Computed values

With r2SCAN+rVV10, we obtain for a (001)-oriented tetragonal AuTe4Y5 surface (space group #87) a vacuum work function of 3.2 eV.
Calculations on a (101)-oriented monoclinic HfN5Y4 surface (space group #12) with DFT (r2SCAN) yield a vacuum work function of 1.8 eV.
Calculations on a (011)-oriented orthorhombic Au2In2Mg surface (space group #59) with DFT (r2SCAN) yield a vacuum work function of 4.2 eV.
Calculations on the (041) surface of Ti2Rh5Al (space group Pbam) with DFT (r2SCAN) yield a vacuum work function of 4.8 eV.
Calculations on the (21-31) surface of PrPt5 (space group P6/mmm) with DFT (r2SCAN) yield a vacuum work function of 4.7 eV.
With DFT (r2SCAN), we obtain for a (111)-oriented tetragonal Mn4N3 surface (space group #123) a vacuum work function of 3.8 eV.
With r2SCAN+rVV10, we obtain for a (010)-oriented orthorhombic NaPb4Se5 surface (space group #71) a vacuum work function of 4.9 eV.
Calculations on the (211) surface of La2MgSi2 (space group P4/mbm) with DFT (r2SCAN) yield a vacuum work function of 3.2 eV.